Cu6SnO8 in Fm-3m, neutral O vacancy, 30-atom cell by MS-B86bl -> density of states N(E) averaged over approximately EF ± 0.4 eV 0.433 states/eV per atom
L12 TiPt3 in No. 221, indium at the platinum position (InPt), doped with 4.17% indium by OFR2 -> density of states N(E) averaged over approximately EF ± 0.4 eV 0.927 states/eV per atom
ordered Ge3.5Si2.5C in No. 160, neutral native carbon interstitial (C_i), 42-atom supercell by GGA-PBEsol -> density of states N(E) averaged over approximately EF ± 0.4 eV 0.193 states/eV per atom
Au3Ag in No. 25, neutral silver-site vacancy (VAg), 32-atom supercell by WC -> density of states N(E) averaged over approximately EF ± 0.4 eV 0.270 states/eV per atom
A15 Ti3Pt, magnesium at the platinum position (MgPt), 1/8 substitution by r2SCAN+D3(BJ) -> density of states N(E) averaged over approximately EF ± 0.4 eV 1.131 states/eV per atom
FePdNi6 in P-6m2, neutral Ni vacancy (site 2 of 2), 24-atom cell by BEEF-vdW -> density of states N(E) averaged over approximately EF ± 0.4 eV 1.200 states/eV per atom, near-EF spin polarization -65.31 %, cell spin magnetic moment 19.97 μB, largest local spin magnetic moment μ_spin 2.921 μB
Y4ZnSe3 in No. 139 by LDA -> density of states N(E) averaged over approximately EF ± 0.4 eV 0.521 states/eV per atom
Mg2Au2Ag in No. 127, indium at the silver position (InAg), 1/8 substitution by HSE -> density of states N(E) averaged over approximately EF ± 0.4 eV 0.263 states/eV per atom